First-principles data

We ran HSE06-D3//r2SCAN+rVV10 on ZrCp(NMe2)3 adsorbed on bare AlN(10-10) (0.59 intact molecules per nm²) (remark: not checked against measurements; partly dissociated, with a bond stretched by over 18%; at best metastable, as a reacted form is lower in r2SCAN+rVV10) and found that its adsorption energy, defined as E(adsorbate/surface) − E(surface) − E(free adsorbate) is -4.87 eV. We ran rev-vdW-DF2//r2SCAN+rVV10 on the reaction [C4H11O3P]* + Ru(dmbd)(CO)3 → [C4H11O3P]Ru(dmbd)(CO)2* + CO (Ru(dmbd)(CO)3 = tricarbonyl(2,3-dimethylbutadiene)ruthenium) at a full inhibitor layer of butylphosphonic acid (bound by BuPO3H2 → PC4H10O3* + ½ H2; 5.7 per nm²), less one molecule per cell, on bare Ru(0001) (1.57 nm² cell) (remark: not checked against measurements; a higher saddle may lie on the way; a spectator ligand has slipped on or left its metal; the reference layer relaxed to a lower form) and found that its E$_{TS}$ relative to the separated reactants is 2.78 eV and its activation barrier from the adsorbed state is 3.13 eV. When the reaction [C5H7O2]* + Ru(tmm)(CO)3 → [C5H7O2]Ru(tmm)(CO)2* + CO (Ru(tmm)(CO)3 = tricarbonyl(trimethylenemethane)ruthenium) at a full inhibitor layer of acetylacetone (enol) (bound by Hacac → C5H7O2* + ½ H2; 2.7 per nm²) on bare tungsten(110) (lateral cell area: 1.48 nm²) is calculated with optB88-vdW//r2SCAN+rVV10 (remark: not checked against measurements; a higher saddle may lie on the way; the top may be a constrained point on the way into the layer), the E$_{TS}$ relative to the separated reactants is 2.27 eV. When the reaction H2S(g) → SH* + H* (dissociative adsorption) at the two atoms of one dimer (bare Si and bare Si) on clean Si(001)-2x1 (2.36 nm² slab cell) is calculated with transition-state theory on RPBE//r2SCAN+rVV10 (remark: r2SCAN+rVV10 missed its lab check on barriers), the log10 of the surface reaction rate constant in s⁻¹, starting from the adsorbed state, at 400 °C is 11.6, the log10 of the surface reaction rate constant in s⁻¹, starting from the adsorbed state, at 600 °C is 11.8, the log10 of the surface reaction rate constant in s⁻¹, starting from the adsorbed state, at 800 °C is 12.0 and the log10 of the surface reaction rate constant in s⁻¹, starting from the adsorbed state, at 1000 °C is 12.1.